{"formula": "MoTaW2", "sg": "P4/mmm", "xc": "GGA-PBEsol", "remark": "without LO-TO splitting", "highest phonon wavenumber at q = 0 (without LO–TO splitting) [cm^-1]": 235}